Simulation summary

According to r²SCAN, the second configuration of the Cu Σ27(115) GB with interstitial S at site 3 has a grain boundary segregation energy per defect of -0.49 eV, a boundary energy γ of 0.34 J/m^2, a volume expansion per unit boundary area of 1.14 Å and an area-specific resistance (ASR) of 0.6629 fΩ m².
At the the mean of r2SCAN and BEEF-vdW level, O on Al/Rh/Al(111) (ε = -4.5%) shows an oxygen adsorption energy (θ = 1/4 ML) of -4.42 eV, a differential adsorption energy of oxygen on going from 1/4 to 1/2 monolayer of -4.38 eV, an oxygen adsorption energy for the coverage step from 1/2 to 1 ML of -4.70 eV, an adsorption-induced work-function shift ΔΦ at θ = 1/4 ML of 0.25 eV, a perpendicular O–substrate stretch at θ = 1/4 ML of 479 cm^-1 and an energy change on swapping the surface and subsurface layers under oxygen of 2.3 eV per atom.
At the MP2 (PySCF) level, the insertion of InI into H3Si-SnH3 shows an insertion activation energy ΔE‡ of 139.86 kJ mol⁻¹, a ΔE_rxn of -4.42 kJ mol⁻¹ and a S–T splitting of the inserting fragment of 302.70 kJ mol⁻¹.
According to PET-MAD (a learned potential), a Σ11(332) grain boundary in Mo with O in hole 2 and O in hole 3 and O for its roomy atom has a grain boundary segregation energy per defect of -2.25 eV and a volume expansion per unit boundary area of 1.19 Å.
At the PET-MAD (a learned potential) level, a Σ5(310) grain boundary in tungsten with one silicon atom in interstice 1 and another replacing the host atom at the spacious site, in a 2-fold supercell shows a grain boundary segregation energy per defect of -1.41 eV and a volume expansion per unit boundary area of 0.953 Å.
According to CCSD(T) at the basis limit, the insertion channel of the InH + ClH2Si-Cl reaction has an insertion activation energy ΔE‡ of 61.49 kJ mol⁻¹ and a ΔE_rxn of -48.03 kJ mol⁻¹.
At the r2SCAN (our DFT code, on a learned potential's structure, coarse mesh) level, the S-doped Ru (11-22) GB (interstitial site 2) shows a grain boundary segregation energy per defect of 0.126 eV and a boundary energy γ of 0.874 J/m^2.
At the r2SCAN (VASP, relaxed) level, substitutional B on Si site 1 (4 Si neighbors) in layer 3 of the a-Ti0.62(Si,Ge)0.38/Si0.5Ge0.5 contact (sample 3) shows an E_seg (bulk → site) of 0.0595 eV, a change in electron barrier height (ΔΦB,n) of 0.249 eV and a dopant-induced volume change ΔV of -9.82 Å3.
At the PET-MAD (a learned potential) level, C hopping along Sn(for Si⁰)-Si³⁺-NH(for O) at a Si(001)/SiO2 interface, model A (entry 1: Si-Si 2.39 Å, Si-O-Si 118°) shows a net energy change on hopping of 1.88 eV and an Em of 2.29 eV.
According to ωB97M-V (PySCF, def2-TZVPD), the insertion channel of the AlCl + H3Si-Cl reaction has a binding energy (BE) of the intermediate complex of 13.42 kJ mol⁻¹ and a ΔE_rxn of -119.28 kJ mol⁻¹.
At the CCSD(T) at the basis limit level, the pathway for GeH2 insertion into the H3Si-NH2 bond shows a binding energy (BE) of the intermediate complex of 78.87 kJ mol⁻¹, an insertion activation energy ΔE‡ of 4.39 kJ mol⁻¹ and a ΔE_rxn of -111.40 kJ mol⁻¹.
At the the mean of r2SCAN and BEEF-vdW level, O on Ru/Pd/Ru(0001) (ε = +4%) shows an oxygen adsorption energy (θ = 1/4 ML) of -3.49 eV, a differential adsorption energy of oxygen on going from 1/4 to 1/2 monolayer of -2.89 eV, an oxygen adsorption energy for the coverage step from 1/2 to 1 ML of -2.21 eV, an adsorption-induced work-function shift ΔΦ at θ = 1/4 ML of 0.00 eV, a perpendicular O–substrate stretch at θ = 1/4 ML of 404 cm^-1 and an energy change on swapping the surface and subsurface layers under oxygen of 0.011 eV per atom.
At the PET-MAD (a learned potential) level, a Σ27(115) grain boundary in Rh with F for its roomy atom and Cl for its tight atom shows a grain boundary segregation energy per defect of -1.25 eV, a boundary energy γ of -0.871 J/m^2 and a volume expansion per unit boundary area of 1.90 Å.
According to PET-MAD (a learned potential), O hopping along Si²⁺-O-Si⁴⁺ at a Si(001)/SiO2 interface, model B (across 30: Si-O-Si 160°) has a net energy change on hopping of 0.000122 eV and an Em of 0.46 eV.
At the r2SCAN (VASP, on a learned potential's structure, mesh: 2, spin orbit: False) level, germanium migrating across Si–O–Si bridge no. 28 (150°) via Si(I)–Se–Si(IV), with Se in place of O, in model A of the (110) silicon/SiO2 interface strained by +4.0% shows a net energy change on hopping of -0.0853 eV and an Em of 0.7 eV.
At the PET-MAD (a learned potential) level, the Cu Σ13(320) GB with the atoms at its large-volume site and its small-volume site removed shows a grain boundary segregation energy per defect of -1.17 eV and a volume expansion per unit boundary area of 0.289 Å.
At the r2SCAN (VASP, relaxed) level, C_i in the a-Ti0.50Ge0.50 layer of a contact to Ge (site 1, coordination 3 Ti + 1 Ge, sample 2) shows an E_seg (bulk → site) of -0.68 eV, a change in electron barrier height (ΔΦB,n) of 0.0318 eV and a dopant-induced volume change ΔV of 1.12 Å3.
According to r²SCAN, a substitutional gallium impurity at the a-Ti0.50(Si,Ge)0.50-on-Si0.5Ge0.5 contact (sample 14, atomic plane 4, Si site 1, first shell of 2 Ge and 2 Si) has a dopant-induced volume change ΔV of 1.12 Å3, a residual energy following removal of the dopant impurity of 0.00082 eV and a magnitude of the residual volume change after removing the dopant of 0.20 Å3.
At the OrbMol (a learned potential, on PBE0 structures) level, the reaction of H2FSi–OCH3 with HF and CH3OH shows a reaction barrier of -0.344 eV and an energy of products relative to reactants of -0.311 eV.
According to PET-MAD (a learned potential), O hopping along CH2(for O)-Si⁴⁺-CH2(for O) at a Si(001)/SiO2 interface, model A (around 21: Si-O-Si 144° and 139°) has a net energy change on hopping of 0.461 eV and an Em of 2.67 eV.
According to OrbMol (a learned potential, on PBE0 structures), the pathway for AlF insertion into the H3Ge-OSiH3 bond has a binding energy (BE) of the intermediate complex of 30.66 kJ mol⁻¹, an insertion activation energy ΔE‡ of 15.98 kJ mol⁻¹ and a ΔE_rxn of -187.38 kJ mol⁻¹.
At the r2SCAN (our DFT code) level, chemisorbed oxygen on Be(0001) with -4.9% lattice strain (remark: may be unconverged) shows an adsorption-induced work-function shift ΔΦ at θ = 1/4 ML of 0.47 eV.
At the PET-MAD (a learned potential) level, O2 on monolayer osmium supported on nickel (111) at a strain of +8% and an oxygen coverage of 3/4 monolayer shows a barrier to O2 dissociation of 0.00 eV and a dissociative ΔE_ads of O2 of -4.58 eV.
According to PET-MAD (a learned potential), a (10-14) grain boundary in Ru with O in hole 1 and O in hole 2 and O in hole 3 has a grain boundary segregation energy per defect of -1.30 eV, a boundary energy γ of -0.693 J/m^2 and a volume expansion per unit boundary area of 0.954 Å.